crystal, space group, theory, remark, ω_max(Γ) [cm⁻¹]
ZrNbS3Te, P3m1, r²SCAN+rVV10, without LO-TO splitting, 361